Calculated properties

Formula; Symmetry; Functional; Theoretical electronic band gap [eV]
Rb2AuF4; P4/mmm; r²SCAN; 1.42
NaGa3O2F6; P-3m1; HSE06; 6.27
CsAgCu2Cl4; I222; HSE06; 3.54
CrNb2Te6; P-1; r2SCAN+rVV10; 0.00